(11-20)-oriented CSi3 surface (P3m1), t_film = 5.1 Å
functional: DFT (LDA)
calculated energy gap: 0.00 eV